DFT results

WSi2(001) with a Mg(OH)2(0001) overlayer was studied in r2SCAN+rVV10 (remark: this method missed its lab check), where its electronic permittivity of the film along the normal equals 2.55.